Simulation summary

Tl2PbBr4 [C2/m] | DFT (PBEsol) | ΔHf: -0.95 eV atom⁻¹
Ru7Co [Fm-3m], (001) biaxial strain, ε = +1.6% | hybrid DFT (HSE06) | atomic volume: 13.1 Å3/atom
C9H6FNO3Se [P-1] | rVV10 | lowest optical phonon frequency at Γ (imaginary shown as negative): 33.99 cm⁻¹
CaMg2Ag4 [I4/mmm], cell parameters taken from BaMg2Ag4 | DFT (PBEsol) | R(589 nm): 81.13 % | n(589 nm): 0.880 | extinction coefficient κ (λ = 589 nm): 3.889 | n(193 nm): 0.679 | extinction coefficient κ (λ = 193 nm): 1.301